Calculated properties

| compound | space group | case | theory | computed smallest valence-to-conduction band gap at the same k-point [eV] |
|---|---|---|---|---|
| Pb2Ge2S3Se | R-3m | on the lattice of Pb2Sn2S3Se | hybrid DFT (HSE06) | 0.866 |